Simulation summary

Task: estimate the ωB97X-D3(BJ) result for gaseous AsHCl2⁻ (doublet, anion of: dichloroarsine).
Answer: harmonic frequency 1 of 6 (lowest to highest) 56 cm^-1, harmonic frequency 2 of 6 (lowest to highest) 125 cm^-1, harmonic frequency 3 of 6 (lowest to highest) 193 cm^-1, harmonic frequency 4 of 6 (lowest to highest) 245 cm^-1, harmonic frequency 5 of 6 (lowest to highest) 866 cm^-1 and harmonic frequency 6 of 6 (lowest to highest) 2270 cm^-1

Q: What does PBEsol at r²SCAN's lattice give for interstitial H in zinc-blende ZnSe in F-43m (charge +1, C3v symmetry, local vibrational mode: the 2nd highest of 2, a bend or wag of H across its bond to Se, 2-fold degenerate)?
A: The harmonic wavenumber for a supercell of 64 lattice sites with single-k-point sampling is 353 cm^-1.

Q: What does RPBE at r²SCAN's lattice give for a P substitutional on N next to the H interstitial (P<sub>N</sub>–H<sub>i</sub>) in wurtzite gallium nitride (charge -1, Cs symmetry, local vibrational mode: the 3rd highest of 3)?
A: The harmonic wavenumber ν̃ is 1183 cm^-1.

Task: estimate the DFT (r2SCAN) result for a Si substitutional on Zn (Si<sub>Zn</sub>) in zincite (zinc oxide) (charge +2, C3v symmetry, local vibrational mode: the highest of 3, 2-fold degenerate) (remark: its lab check passed, but had no case like this).
Answer: harmonic wavenumber ν̃ 832 cm^-1 and harmonic vibrational frequency with silicon-30 substituted for the defect's silicon-28 atom 820 cm^-1